Within WC, SiO2 in I41/amd is found to have an energy relative to the C2 phase of -18.04 meV per atom.